Calculated properties

crystal  space group  method  result
BiIrO8Y2  #65  r²SCAN  rms vibrational amplitude of yttrium along a single axis at T = 0 K 0.036 Å; rms vibrational amplitude of bismuth along a single axis at T = 0 K 0.028 Å; rms vibrational amplitude of iridium along a single axis at T = 0 K 0.025 Å; rms vibrational amplitude of oxygen along a single axis at T = 0 K 0.058 Å
tin(IV) sulfide  #227  r²SCAN  rms vibrational amplitude of tin along a single axis at T = 0 K 0.038 Å; rms vibrational amplitude of sulfur along a single axis at T = 0 K 0.051 Å
langasite-type Fe3NbO14Si2Sr3  -  r2SCAN+U  rms vibrational amplitude of strontium along a single axis at T = 0 K 0.042 Å; rms vibrational amplitude of iron along a single axis at T = 0 K 0.042 Å; rms vibrational amplitude of niobium along a single axis at T = 0 K 0.036 Å; rms vibrational amplitude of silicon along a single axis at T = 0 K 0.044 Å; rms vibrational amplitude of oxygen along a single axis at T = 0 K 0.062 Å
In3Te8TiY3  #166  r2SCAN+rVV10  rms vibrational amplitude of yttrium along a single axis at T = 0 K 0.043 Å; rms vibrational amplitude of indium along a single axis at T = 0 K 0.050 Å; rms vibrational amplitude of titanium along a single axis at T = 0 K 0.051 Å; rms vibrational amplitude of tellurium along a single axis at T = 0 K 0.041 Å
IrO6Sr3  #148  r²SCAN  rms vibrational amplitude of strontium along a single axis at T = 0 K 0.040 Å; rms vibrational amplitude of iridium along a single axis at T = 0 K 0.027 Å; rms vibrational amplitude of oxygen along a single axis at T = 0 K 0.058 Å
Al2AuCuO4  #187  r²SCAN  rms vibrational amplitude of copper along a single axis at T = 0 K 0.045 Å; rms vibrational amplitude of gold along a single axis at T = 0 K 0.029 Å; rms vibrational amplitude of aluminum along a single axis at T = 0 K 0.042 Å; rms vibrational amplitude of oxygen along a single axis at T = 0 K 0.048 Å
La2MoO8Si  #14  r²SCAN  rms vibrational amplitude of lanthanum along a single axis at T = 0 K 0.034 Å; rms vibrational amplitude of molybdenum along a single axis at T = 0 K 0.036 Å; rms vibrational amplitude of silicon along a single axis at T = 0 K 0.041 Å; rms vibrational amplitude of oxygen along a single axis at T = 0 K 0.061 Å
Ge6Rh7Sc4  #229  r²SCAN  rms vibrational amplitude of scandium along a single axis at T = 0 K 0.049 Å; rms vibrational amplitude of rhodium along a single axis at T = 0 K 0.033 Å; rms vibrational amplitude of germanium along a single axis at T = 0 K 0.037 Å
orthorhombic lithium vanadium oxyphosphate  -  r2SCAN+U  rms vibrational amplitude of lithium along a single axis at T = 0 K 0.092 Å; rms vibrational amplitude of vanadium along a single axis at T = 0 K 0.037 Å; rms vibrational amplitude of phosphorus along a single axis at T = 0 K 0.038 Å; rms vibrational amplitude of oxygen along a single axis at T = 0 K 0.057 Å
copper cadmium germanium selenide  #31  r²SCAN  rms vibrational amplitude of copper along a single axis at T = 0 K 0.054 Å; rms vibrational amplitude of cadmium along a single axis at T = 0 K 0.047 Å; rms vibrational amplitude of germanium along a single axis at T = 0 K 0.042 Å; rms vibrational amplitude of selenium along a single axis at T = 0 K 0.043 Å
CaLa4Si3O13  P63  r²SCAN  rms vibrational amplitude of calcium along a single axis at T = 0 K 0.049 Å; rms vibrational amplitude of lanthanum along a single axis at T = 0 K 0.033 Å; rms vibrational amplitude of silicon along a single axis at T = 0 K 0.041 Å; rms vibrational amplitude of oxygen along a single axis at T = 0 K 0.060 Å
ordered Mg0.75Hg0.25O  #65  r²SCAN  rms vibrational amplitude of magnesium along a single axis at T = 0 K 0.052 Å; rms vibrational amplitude of mercury along a single axis at T = 0 K 0.031 Å; rms vibrational amplitude of oxygen along a single axis at T = 0 K 0.058 Å
TlIn3S5  C2/m  r²SCAN  rms vibrational amplitude of thallium along a single axis at T = 0 K 0.051 Å; rms vibrational amplitude of indium along a single axis at T = 0 K 0.044 Å; rms vibrational amplitude of sulfur along a single axis at T = 0 K 0.055 Å
BaIn4Ir  #51  r²SCAN  rms vibrational amplitude of barium along a single axis at T = 0 K 0.041 Å; rms vibrational amplitude of iridium along a single axis at T = 0 K 0.032 Å; rms vibrational amplitude of indium along a single axis at T = 0 K 0.041 Å
Ca6HfO8  #225  r²SCAN  rms vibrational amplitude of calcium along a single axis at T = 0 K 0.046 Å; rms vibrational amplitude of hafnium along a single axis at T = 0 K 0.027 Å; rms vibrational amplitude of oxygen along a single axis at T = 0 K 0.055 Å
Cl6KMgTi  #15  r2SCAN+U+rVV10  rms vibrational amplitude of potassium along a single axis at T = 0 K 0.067 Å; rms vibrational amplitude of magnesium along a single axis at T = 0 K 0.065 Å; rms vibrational amplitude of titanium along a single axis at T = 0 K 0.052 Å; rms vibrational amplitude of chlorine along a single axis at T = 0 K 0.067 Å
Sr(SCN)2  C2/c  r²SCAN  rms vibrational amplitude of strontium along a single axis at T = 0 K 0.047 Å; rms vibrational amplitude of carbon along a single axis at T = 0 K 0.067 Å; rms vibrational amplitude of nitrogen along a single axis at T = 0 K 0.074 Å; rms vibrational amplitude of sulfur along a single axis at T = 0 K 0.069 Å
D03 trimanganese silicide  -  r²SCAN  rms vibrational amplitude of manganese along a single axis at T = 0 K 0.038 Å; rms vibrational amplitude of silicon along a single axis at T = 0 K 0.050 Å
cobalt monogermanide  #62  r²SCAN  rms vibrational amplitude of cobalt along a single axis at T = 0 K 0.038 Å; rms vibrational amplitude of germanium along a single axis at T = 0 K 0.037 Å
O3TiV  #148  r2SCAN+U  rms vibrational amplitude of titanium along a single axis at T = 0 K 0.039 Å; rms vibrational amplitude of vanadium along a single axis at T = 0 K 0.038 Å; rms vibrational amplitude of oxygen along a single axis at T = 0 K 0.053 Å
beta-trimagnesium diarsenide  #164  r²SCAN  rms vibrational amplitude of magnesium along a single axis at T = 0 K 0.063 Å; rms vibrational amplitude of arsenic along a single axis at T = 0 K 0.044 Å
Ga2I6Zr  #148  r2SCAN+rVV10  rms vibrational amplitude of gallium along a single axis at T = 0 K 0.062 Å; rms vibrational amplitude of zirconium along a single axis at T = 0 K 0.043 Å; rms vibrational amplitude of iodine along a single axis at T = 0 K 0.048 Å
Ba2Si3O8  P21  r²SCAN  rms vibrational amplitude of barium along a single axis at T = 0 K 0.038 Å; rms vibrational amplitude of silicon along a single axis at T = 0 K 0.043 Å; rms vibrational amplitude of oxygen along a single axis at T = 0 K 0.062 Å
BaClO3V  #62  r²SCAN  rms vibrational amplitude of barium along a single axis at T = 0 K 0.040 Å; rms vibrational amplitude of vanadium along a single axis at T = 0 K 0.041 Å; rms vibrational amplitude of oxygen along a single axis at T = 0 K 0.062 Å; rms vibrational amplitude of chlorine along a single axis at T = 0 K 0.059 Å
InSiSe3  P-31m  r2SCAN+rVV10  rms vibrational amplitude of indium along a single axis at T = 0 K 0.043 Å; rms vibrational amplitude of silicon along a single axis at T = 0 K 0.049 Å; rms vibrational amplitude of selenium along a single axis at T = 0 K 0.044 Å
Sr5V3O13  P63/m  r²SCAN  rms vibrational amplitude of strontium along a single axis at T = 0 K 0.043 Å; rms vibrational amplitude of vanadium along a single axis at T = 0 K 0.039 Å; rms vibrational amplitude of oxygen along a single axis at T = 0 K 0.067 Å
NaSe2V  #166  r²SCAN  rms vibrational amplitude of sodium along a single axis at T = 0 K 0.071 Å; rms vibrational amplitude of vanadium along a single axis at T = 0 K 0.048 Å; rms vibrational amplitude of selenium along a single axis at T = 0 K 0.043 Å
InO6Sr2W  #14  r2SCAN+U  rms vibrational amplitude of strontium along a single axis at T = 0 K 0.041 Å; rms vibrational amplitude of indium along a single axis at T = 0 K 0.031 Å; rms vibrational amplitude of tungsten along a single axis at T = 0 K 0.026 Å; rms vibrational amplitude of oxygen along a single axis at T = 0 K 0.059 Å
BiCrO6Te  #163  r2SCAN+U  rms vibrational amplitude of bismuth along a single axis at T = 0 K 0.032 Å; rms vibrational amplitude of chromium along a single axis at T = 0 K 0.037 Å; rms vibrational amplitude of tellurium along a single axis at T = 0 K 0.028 Å; rms vibrational amplitude of oxygen along a single axis at T = 0 K 0.055 Å
Li2O6SnTe  #34  r²SCAN  rms vibrational amplitude of lithium along a single axis at T = 0 K 0.093 Å; rms vibrational amplitude of tin along a single axis at T = 0 K 0.031 Å; rms vibrational amplitude of tellurium along a single axis at T = 0 K 0.028 Å; rms vibrational amplitude of oxygen along a single axis at T = 0 K 0.055 Å
Al2O7V2  #15  r2SCAN+U  rms vibrational amplitude of aluminum along a single axis at T = 0 K 0.045 Å; rms vibrational amplitude of vanadium along a single axis at T = 0 K 0.040 Å; rms vibrational amplitude of oxygen along a single axis at T = 0 K 0.059 Å
cuprous aluminum tetrabromide  #112  r2SCAN+rVV10  rms vibrational amplitude of copper along a single axis at T = 0 K 0.061 Å; rms vibrational amplitude of aluminum along a single axis at T = 0 K 0.055 Å; rms vibrational amplitude of bromine along a single axis at T = 0 K 0.054 Å